First-principles data

HSE06 gives a Sc dopant on an Y site in Mg$_2$YAu (F-43m) (on 1 of 8 sublattice sites) a mean density of states in a window of roughly ±0.4 eV centred on E$_F$ of 0.394 states/eV per atom.
MVS gives Sr$_2$InAs$_2$ (Cmc2$_1$) (remark: doubtful) a mean density of states in a window of roughly ±0.2 eV centred on E$_F$ of 0.302 states/eV per atom.